DFT results

compound & symmetry & functional & remark & E_form [eV per atom] \\
\hline
Ga7N4P3 & R3m, No. 160 & PBE & doubtful: it includes the strain energy of another functional's geometry & -0.3 \\
Rb3Co2Ta3O12 & P-62m, No. 189 & PBE+U & - & -2.6 \\